Calculated properties

## CH2CHCHC(a) → CHCHCHC(a) + H(a) step on the C49-TiSi2(021) slab terminated by Si (bulk cell with a < c < b)
RPBE//rev-vdW-DF2 results
remark: not checked against measurements
reaction energy with each species adsorbed separately: 0.24 eV